Simulation summary

| Formula | Space group | Case | Functional | Remark | Result |
|---|---|---|---|---|---|
| C15 NbCr2 | Fd-3m, No. 227 | Cu dopant on a Cr site (Cu_Cr), sublattice concentration 1/16 | DFT-PBEsol | - | substitution energy 0.60 eV |
| HfZrSn | P31m, No. 157 | Na dopant on a Hf site (Na_Hf), sublattice concentration 1/9 | hybrid DFT (HSE06) | - | substitution energy 1.75 eV |
| Y2GaSi2 | - | (100)-oriented slab, around 8 Å in thickness, indices relative to the ordered structure's axes, outermost Y exchanged for La | DFT (r2SCAN) | - | work function 2.77 eV |
| ordered Hf0.5Zr0.5Ir2 | F-43m, No. 216 | - | HSE12s | - | density of states within about 0.4 eV of the Fermi level 0.787 states/eV per atom |
| YTaIr2Sb2 | Pmn21, No. 31 | - | PET-OMAD-S+D3(BJ) (machine-learned potential) | - | formation energy -0.71 eV per atom |
| MgLa2YCo | P4/mmm | - | DFT-PBEsol | - | density of states within about 0.4 eV of the Fermi level 1.157 states/eV per atom |
| Ca4PdAg | P4/mmm, No. 123 | neutral Pd vacancy (V_Pd), supercell of 24 atoms | rev-vdW-DF2 | - | density of states within about 0.4 eV of the Fermi level 0.683 states/eV per atom |
| LaYBiTe | R3m, No. 160 | - | PET-MAD-S 1.6 (machine-learned potential) | - | volume 32.9 Å³ per atom |
| In3P2O8 | I-43d | S substituting for P, 1 in 8 | hybrid DFT (HSE06) | doubtful: it includes the strain energy of another functional's geometry | substitution energy 6.02 eV |
| potassium tribromide | P-1, No. 2 | (110) facet, slab thickness = 10.9 Å | HSE12 | - | calculated smallest direct gap 3.090 eV |
| MnGaSn | I4/mmm, No. 139 | (001) facet, slab thickness = 6.1 Å | DFT (LDA) | doubtful: it includes the strain energy of another functional's geometry | surface energy 1.10 J/m² |
| calcium pyrotantalate | C2/m, No. 12 | - | HLE17 | - | calculated widest gap near the Fermi level 4.670 eV; calculated gap between filled and empty levels 4.670 eV |